Computed values

Formula & Symmetry & Case & Theory & Remark & Result \\
\hline
Mo$_{3}$Si (trimolybdenum silicide) & Pm$\bar{3}$n, No. 223 & jump of one host Mo atom into a neighboring Mo vacancy, jump vector (0.5, 0.25, -0.25) in fractional coordinates, jump length 2.99 Å & PBEsol + a wind-force scattering model & the same calculation in r2SCAN missed its lab check; its sign is often wrong in transition metals & electron-wind parameter K = ρZ_wind for I ∥ jump vector, counted negative when the wind drives the atom along the electron flow -85 uOhm cm \\
Al$_{8}$Mo$_{3}$ & C2/m, No. 12 & jump of one host Al atom into a neighboring Al vacancy, migration between symmetry-equivalent Al sites at Wyckoff position 4i (closest atom: Al, 2.65 Å), jump length 2.65 Å, vector (-0.04, -0.5, 0.18) in lattice coordinates, β = 101° setting & PBEsol + a wind-force scattering model & the same calculation in r2SCAN missed its lab check; the scattering model may not suit this case; may be far off, as the crystal has few carriers; the calculated sign isn't robust; its sign is often wrong in transition metals & electron-wind parameter K = ρZ_wind for I ∥ jump vector, counted negative when the wind drives the atom along the electron flow -379 uOhm cm \\
CuAl$_{2}$ (copper dialuminide) & I4/mcm, No. 140 & jump of one host Al atom into a neighboring Al vacancy, jump vector (-0.32, 0, -0.5) in fractional coordinates, jump length 3.07 Å & PBEsol + a wind-force scattering model & the same calculation in r2SCAN missed its lab check & electron-wind parameter K = ρZ_wind for I ∥ jump vector, counted negative when the wind drives the atom along the electron flow -95 uOhm cm \\
Nb (columbium) & Im$\bar{3}$m, No. 229 & jump of one solute Mn atom into a neighboring Nb vacancy, jump vector (0.5, 0.5, 0.5) in fractional coordinates, jump length 2.86 Å & PBEsol + a wind-force scattering model & the same calculation in r2SCAN missed its lab check; its sign is often wrong in transition metals & electron-wind parameter K = ρZ_wind for I ∥ jump vector, counted negative when the wind drives the atom along the electron flow 43 uOhm cm \\
Au & Fm-3m & jump of one solute Pd atom into a neighboring Au vacancy, 2.92 Å jump with fractional vector 0, 0.5, 0.5 & RPBE + a wind-force scattering model & the same calculation in r2SCAN missed its lab check & electron-wind parameter K = ρZ_wind for I ∥ jump vector, counted negative when the wind drives the atom along the electron flow -68 uOhm cm \\
ScAl & Pm$\bar{3}$m, No. 221 & jump of one host Al atom into a neighboring Al vacancy, jump vector (1, 0, 0) in fractional coordinates, jump length 3.37 Å & r2SCAN + a wind-force scattering model & this method missed its lab check; the scattering model may not suit this case; may depend on the cell's size; the crystal distorts easily, so it may depend on the cell; its sign is often wrong in transition metals & electron-wind parameter K = ρZ_wind for I ∥ jump vector, counted negative when the wind drives the atom along the electron flow 149 uOhm cm \\
Ir (iridium) & Fm$\bar{3}$m, No. 225 & jump of one solute Mo atom into a neighboring Ir vacancy, jump vector (0, 0.5, 0.5) in fractional coordinates, jump length 2.72 Å & RPBE + a wind-force scattering model & the same calculation in r2SCAN missed its lab check; not relaxed in its magnetic state; its sign is often wrong in transition metals & electron-wind parameter K = ρZ_wind for I ∥ jump vector, counted negative when the wind drives the atom along the electron flow 190 uOhm cm \\
Ta (elemental tantalum) & Im$\bar{3}$m, No. 229 & jump of one solute Zn atom into a neighboring Ta vacancy, jump vector (0.5, 0.5, 0.5) in fractional coordinates, jump length 2.86 Å & r2SCAN + a wind-force scattering model & this method missed its lab check; its sign is often wrong in transition metals & electron-wind parameter K = ρZ_wind for I ∥ jump vector, counted negative when the wind drives the atom along the electron flow 64 uOhm cm \\
Al2Ti & Cmmm & jump of one host Al atom into a neighboring Al vacancy, 2.8 Å jump with fractional vector 0.5, 0, 0.5, from the 2b Al site to the 2d Al site, with the a axis shorter than b & RPBE + a wind-force scattering model & the same calculation in r2SCAN missed its lab check; the scattering model may not suit this case; its sign is often wrong in transition metals & electron-wind parameter K = ρZ_wind for I ∥ jump vector, counted negative when the wind drives the atom along the electron flow -108 uOhm cm \\
Ni$_{5}$Al$_{3}$ & Cmmm, No. 65 & jump of one host Al atom into a neighboring Al vacancy, Al(2b) → Al(4j) jump, 2.78 Å, fractional vector (0, -0.28, 0.5), a < b & PBEsol + a wind-force scattering model & the same calculation in r2SCAN missed its lab check; the calculated sign isn't robust; its sign is often wrong in transition metals & electron-wind parameter K = ρZ_wind for I ∥ jump vector, counted negative when the wind drives the atom along the electron flow 25 uOhm cm \\
ZrAl & Cmcm, No. 63 & jump of one host Al atom into a neighboring Al vacancy, jump vector (0, 0, 1) in fractional coordinates, jump length 4.27 Å & RPBE + a wind-force scattering model & the same calculation in r2SCAN missed its lab check; not relaxed in its magnetic state; another atom leaves its site on the way; the calculated sign isn't robust; its sign is often wrong in transition metals & electron-wind parameter K = ρZ_wind for I ∥ jump vector, counted negative when the wind drives the atom along the electron flow -26 uOhm cm \\
Ru (elemental ruthenium) & P6$_{3}$/mmc, No. 194 & jump of one solute Re atom into a neighboring Ru vacancy, jump vector (0.33, 0.67, 0.5) in fractional coordinates, jump length 2.64 Å & LAK + a wind-force scattering model & the same calculation in r2SCAN missed its lab check; its sign is often wrong in transition metals & electron-wind parameter K = ρZ_wind for I ∥ jump vector, counted negative when the wind drives the atom along the electron flow 203 uOhm cm \\
ZrSi$_{2}$ (zirconium disilicide) & Cmcm, No. 63 & jump of one host Si atom into a neighboring Si vacancy, 2.39 Å hop between symmetry-equivalent Si sites (Wyckoff 4c, shortest bond Si–Si 2.39 Å), jump vector (0, -0.1, -0.5) in fractional coordinates & PBEsol + a wind-force scattering model & the same calculation in r2SCAN missed its lab check; the calculated sign isn't robust; its sign is often wrong in transition metals & electron-wind parameter K = ρZ_wind for I ∥ jump vector, counted negative when the wind drives the atom along the electron flow -22 uOhm cm \\
Cu (copper) & Fm$\bar{3}$m, No. 225 & jump of one solute Ag atom into a neighboring Cu vacancy, jump vector (0, 0.5, 0.5) in fractional coordinates, jump length 2.53 Å & r2SCAN + a wind-force scattering model & this method missed its lab check & electron-wind parameter K = ρZ_wind for I ∥ jump vector, counted negative when the wind drives the atom along the electron flow -44 uOhm cm \\
Hf$_{2}$Si (dihafnium silicide) & I4/mcm, No. 140 & jump of one host Si atom into a neighboring Si vacancy, jump vector (0, 0, -0.5) in fractional coordinates, jump length 2.59 Å & r2SCAN + a wind-force scattering model & this method missed its lab check; the scattering model may not suit this case; its sign is often wrong in transition metals & electron-wind parameter K = ρZ_wind for I ∥ jump vector, counted negative when the wind drives the atom along the electron flow 352 uOhm cm \\
Mo (molybdenum) & Im$\bar{3}$m, No. 229 & jump of one solute Ta atom into a neighboring Mo vacancy, jump vector (0.5, 0.5, 0.5) in fractional coordinates, jump length 2.73 Å & LAK + a wind-force scattering model & the same calculation in r2SCAN missed its lab check; its sign is often wrong in transition metals & electron-wind parameter K = ρZ_wind for I ∥ jump vector, counted negative when the wind drives the atom along the electron flow 84 uOhm cm \\
Al (aluminium) & Fm$\bar{3}$m, No. 225 & jump of one solute Ni atom into a neighboring Al vacancy, jump vector (0, 0.5, 0.5) in fractional coordinates, jump length 2.83 Å & RPBE + a wind-force scattering model & the same calculation in r2SCAN missed its lab check & electron-wind parameter K = ρZ_wind for I ∥ jump vector, counted negative when the wind drives the atom along the electron flow -269 uOhm cm \\
Rh (elemental rhodium) & Fm$\bar{3}$m, No. 225 & jump of one solute Ir atom into a neighboring Rh vacancy, jump vector (0, 0.5, 0.5) in fractional coordinates, jump length 2.69 Å & LAK + a wind-force scattering model & the same calculation in r2SCAN missed its lab check; the calculated sign isn't robust; its sign is often wrong in transition metals & electron-wind parameter K = ρZ_wind for I ∥ jump vector, counted negative when the wind drives the atom along the electron flow -12 uOhm cm \\
W (wolfram) & Im$\bar{3}$m, No. 229 & jump of one solute Ge atom into a neighboring W vacancy, jump vector (0.5, 0.5, 0.5) in fractional coordinates, jump length 2.74 Å & RPBE + a wind-force scattering model & the same calculation in r2SCAN missed its lab check; its sign is often wrong in transition metals & electron-wind parameter K = ρZ_wind for I ∥ jump vector, counted negative when the wind drives the atom along the electron flow 43 uOhm cm \\
TiSi$_{2}$ (titanium disilicide) & Cmcm, No. 63 & jump of one host Ti atom into a neighboring Ti vacancy, jump vector (1, 0, 0) in fractional coordinates, jump length 3.53 Å & RPBE + a wind-force scattering model & the same calculation in r2SCAN missed its lab check; its sign is often wrong in transition metals & electron-wind parameter K = ρZ_wind for I ∥ jump vector, counted negative when the wind drives the atom along the electron flow -409 uOhm cm \\
TaSi$_{2}$ (tantalum disilicide) & P6$_{2}$22, No. 180 & jump of one host Si atom into a neighboring Si vacancy, jump vector (0.32, 0.63, 0) in fractional coordinates, jump length 2.62 Å & LAK + a wind-force scattering model & the same calculation in r2SCAN missed its lab check; the calculated sign isn't robust; its sign is often wrong in transition metals & electron-wind parameter K = ρZ_wind for I ∥ jump vector, counted negative when the wind drives the atom along the electron flow 8 uOhm cm \\
ZrSi (zirconium monosilicide) & Cmcm, No. 63 & jump of one host Si atom into a neighboring Si vacancy, jump vector (-1, 0, 0) in fractional coordinates, jump length 3.77 Å & LAK + a wind-force scattering model & the same calculation in r2SCAN missed its lab check; its sign is often wrong in transition metals & electron-wind parameter K = ρZ_wind for I ∥ jump vector, counted negative when the wind drives the atom along the electron flow 62 uOhm cm \\
Cu$_{2}$Al$_{3}$ & P$\bar{3}$m1, No. 164 & jump of one host Cu atom into a neighboring Cu vacancy, jump vector (0.33, 0.67, 0.32) in fractional coordinates, jump length 2.85 Å & LAK + a wind-force scattering model & the same calculation in r2SCAN missed its lab check; another atom leaves its site on the way; the jump passes through an intermediate minimum & electron-wind parameter K = ρZ_wind for I ∥ jump vector, counted negative when the wind drives the atom along the electron flow -103 uOhm cm \\
HfSi2 & Cmcm & jump of one host Si atom into a neighboring Si vacancy, 3.41 Å jump with fractional vector -0.5, 0.2, 0, from the 4c Si site whose nearest neighbor is Si at 2.58 Å to the 4c Si site whose nearest neighbor is Si at 2.39 Å & r2SCAN + a wind-force scattering model & this method missed its lab check; its sign is often wrong in transition metals & electron-wind parameter K = ρZ_wind for I ∥ jump vector, counted negative when the wind drives the atom along the electron flow -46 uOhm cm; electron-wind coefficient K = Z*$_{wind}$ ρ for current along a (negative for a push along the electron flow) -135 uOhm cm; K (= Z*$_{w}$·ρ, I ∥ b, negative along the electron flow) -10 uOhm cm \\